Q: What does LAK on r²SCAN geometries give for an O atom (bonded to 1 Ga and 3 Zn at 1.84 to 2.22 Å) in amorphous In-Ga-Zn oxide (In:Ga:Zn = 1:1:4) (defect-free, quenched sample 2) (remark: such values missed their lab check; a learned potential made the glass)?
A: The electric quadrupole coupling constant C_Q of the O-17 nucleus is -3.27 MHz.

Task: estimate the r2SCAN result for an O atom (bonded to 1 In, 1 Ga and 1 Zn; 2.46 Å from the defect) at an O vacancy holding two H (charge +2; as one H on metal and a hydroxyl; the missing O was bonded to 2 In, 1 Ga and 1 Zn; nearest metals Ga at 1.9 Å, In at 2.2 Å, In at 2.6 Å, Zn at 2.6 Å and Zn at 3.5 Å) in InGaZnO4 in a low-density amorphous state at 4.75 g/cm³ (remark: such values missed their lab check; a learned potential made the glass).
Answer: electric quadrupole coupling constant C_Q of the O-17 nucleus 5.68 MHz and EFG asymmetry parameter η 0.22

Task: estimate the HSE06 on r²SCAN geometries result for an O atom (of a hydroxyl; neighbours Ga at 1.85 Å (which has 4 O), Zn at 1.95 Å (4 O); H at 1.008 Å; 1.01 Å from the defect) at interstitial H (charge -1; as a hydroxyl; nearest metals Zn at 2.4 Å, Ga at 2.5 Å, Zn at 2.6 Å, Ga at 2.7 Å and Zn at 2.7 Å) in amorphous 1:2:1 indium-gallium-zinc oxide (remark: such values missed their lab check; a learned potential made the glass; it may ionize in a larger cell; metals trap two of the electrons, and in HSE06 such forms are almost never as stable as charge +1).
Answer: electric quadrupole coupling constant C_Q of the O-17 nucleus 5.52 MHz and EFG asymmetry parameter η 0.60

Task: estimate the LAK on r²SCAN geometries result for an O atom (bonded to 4 In at 2.08 to 2.36 Å) in a-In2O3 (defect-free quenched configuration #2) (remark: such values missed their lab check; a learned potential made the glass).
Answer: electric quadrupole coupling constant C_Q of the O-17 nucleus 2.31 MHz

Task: estimate the LAK on r²SCAN geometries result for an O atom (bonded to 2 In and 2 Zn; 3.79 Å from the defect) at interstitial H (charge -1; as H on metal; nearest metals In at 1.8 Å, Zn at 1.9 Å, Zn at 1.9 Å, Zn at 2.3 Å and Ga at 3.2 Å) in amorphous In-Ga-Zn oxide (In:Ga:Zn = 2:1:1) (remark: such values missed their lab check; a learned potential made the glass; usually not the lowest form at this charge).
Answer: electric quadrupole coupling constant C_Q of the O-17 nucleus 1.62 MHz

Q: What does r2SCAN give for an O atom (bonded to 1 In, 1 Ga and 2 Zn; 3.71 Å from the defect) at interstitial H (charge -1; as H on metal; nearest metals Zn at 1.7 Å, Zn at 1.7 Å, Zn at 2.7 Å, In at 2.9 Å and Zn at 3.0 Å) in amorphous 1:1:2 indium-gallium-zinc oxide (remark: such values missed their lab check; a learned potential made the glass; usually not the lowest form at this charge)?
A: The electric quadrupole coupling constant C_Q of the O-17 nucleus is -2.30 MHz and the EFG asymmetry parameter η is 0.26.

Q: What does HSE06 on r²SCAN geometries give for an O atom (bonded to 1 In and 2 Zn; 2.90 Å from the defect) at interstitial H (charge -1; as H on metal; nearest metals Zn at 1.8 Å, In at 1.9 Å, Zn at 2.4 Å, In at 3.3 Å and Zn at 3.4 Å) in amorphous 2:1:2 indium-gallium-zinc oxide (remark: such values missed their lab check; a learned potential made the glass; usually not the lowest form at this charge)?
A: The electric quadrupole coupling constant C_Q of the O-17 nucleus is -4.30 MHz.

Q: What does HSE06 on r²SCAN geometries give for an O atom (bonded to 3 Ga; 3.96 Å from the defect) at an O vacancy (charge 0; the missing O was bonded to 2 Ga and 2 Zn; nearest metals Zn at 1.6 Å, Ga at 1.6 Å, Zn at 2.2 Å, Ga at 2.3 Å and Ga at 3.2 Å) in amorphous Ga-Zn oxide (Ga:Zn = 5:1) (remark: such values missed their lab check; a learned potential made the glass)?
A: The electric quadrupole coupling constant C_Q of the O-17 nucleus is 5.97 MHz.

Task: estimate the r2SCAN result for an O atom (bonded to 2 Ga and 2 Zn; to 2 Ga and 1 Zn without the defect; 3.43 Å from the defect) at an O vacancy (charge +2; the missing O was bonded to 1 Ga and 3 Zn; nearest metals Zn at 2.0 Å, Zn at 2.5 Å, Zn at 2.7 Å, Ga at 2.8 Å and Ga at 3.1 Å) in amorphous 1:3:6 indium-gallium-zinc oxide (remark: such values missed their lab check; a learned potential made the glass; includes a lasting rearrangement of the glass).
Answer: electric quadrupole coupling constant C_Q of the O-17 nucleus 3.66 MHz and EFG asymmetry parameter η 0.07

Task: estimate the r2SCAN result for an O atom (bonded to 1 In and 3 Zn; 3.57 Å from the defect) at interstitial H (charge -1; as H on metal; nearest metals Zn at 1.8 Å, In at 1.8 Å, Ga at 2.3 Å, Zn at 2.6 Å and In at 3.5 Å) in amorphous 3:1:2 indium-gallium-zinc oxide (remark: such values missed their lab check; a learned potential made the glass; usually not the lowest form at this charge).
Answer: electric quadrupole coupling constant C_Q of the O-17 nucleus -3.78 MHz and EFG asymmetry parameter η 0.46

Task: estimate the r2SCAN result for an O atom (bonded to 3 In; 3.08 Å from the defect) at an O vacancy holding one H (charge -1; as H on metal; the missing O was bonded to 4 In; nearest metals Ga at 1.7 Å, In at 1.7 Å, In at 1.8 Å, In at 3.2 Å and Zn at 3.6 Å) in amorphous 4:1:1 indium-gallium-zinc oxide (remark: such values missed their lab check; a learned potential made the glass; it may ionize in a larger cell; metals trap two of the electrons, and in HSE06 such forms are almost never as stable as charge +1).
Answer: electric quadrupole coupling constant C_Q of the O-17 nucleus 4.25 MHz and EFG asymmetry parameter η 0.25

Q: What does LAK on r²SCAN geometries give for an O atom (bonded to 1 In and 3 Ga; 3.66 Å from the defect) at interstitial H (charge +1; as a hydroxyl; nearest metals Ga at 2.5 Å, Ga at 2.6 Å, In at 2.7 Å, Ga at 2.7 Å and In at 2.9 Å) in amorphous In-Ga oxide (In:Ga = 1:2) (remark: such values missed their lab check; a learned potential made the glass; includes a lasting rearrangement of the glass)?
A: The electric quadrupole coupling constant C_Q of the O-17 nucleus is 3.75 MHz.

Task: estimate the LAK on r²SCAN geometries result for an O atom (bonded to 1 In, 1 Ga and 2 Zn at 1.90 to 2.16 Å) in amorphous 1:3:2 indium-gallium-zinc oxide (defect-free quenched configuration #5) (remark: such values missed their lab check; a learned potential made the glass).
Answer: electric quadrupole coupling constant C_Q of the O-17 nucleus 2.88 MHz

Task: estimate the r2SCAN result for an O atom (bonded to 1 In, 2 Ga and 1 Zn; 2.77 Å from the defect) at an O vacancy holding one H (charge +1; as H on metal; the missing O was bonded to 2 In and 1 Zn; nearest metals Zn at 1.8 Å, In at 2.0 Å, In at 2.3 Å, In at 3.3 Å and Zn at 3.5 Å) in amorphous 2:1:3 indium-gallium-zinc oxide (remark: such values missed their lab check; a learned potential made the glass).
Answer: electric quadrupole coupling constant C_Q of the O-17 nucleus 4.16 MHz and EFG asymmetry parameter η 0.47

Task: estimate the LAK on r²SCAN geometries result for an O atom (bonded to 3 In and 1 Zn; to 3 In without the defect; 3.89 Å from the defect) at an O vacancy (charge +2; the missing O was bonded to 2 In, 1 Ga and 1 Zn; nearest metals In at 2.3 Å, In at 2.3 Å, Zn at 2.5 Å, Ga at 2.9 Å and In at 3.3 Å) in amorphous In-Ga-Zn oxide (In:Ga:Zn = 5:1:3) (remark: such values missed their lab check; a learned potential made the glass; the structure isn't a minimum in HSE06; includes a lasting rearrangement of the glass).
Answer: electric quadrupole coupling constant C_Q of the O-17 nucleus -2.45 MHz

Task: estimate the HSE06 on r²SCAN geometries result for an O atom (bonded to 2 In and 2 Zn at 1.92 to 2.18 Å) in amorphous 3:1:1 indium-gallium-zinc oxide (defect-free quenched configuration #4) (remark: such values missed their lab check; a learned potential made the glass).
Answer: electric quadrupole coupling constant C_Q of the O-17 nucleus 2.73 MHz